Q: What does r²SCAN on HSE06 geometries give for the carbon-carbon pair (C_{N}–C_{N}) in boron nitride (F-43m, #216) (charge -1, spin 1/2, about C2v symmetry, nucleus: B with 2 N at 1.55 Å and 2 C at 1.62 Å, 1.62 Å from the atom with the most spin) (remark: in a test radical the isotropic part was over 25% off the all-electron value)?
A: The isotropic ¹¹B hyperfine coupling constant is -12.3 MHz and the ¹¹B anisotropic hyperfine constant b (A∥ = a + 2b) is 15.4 MHz.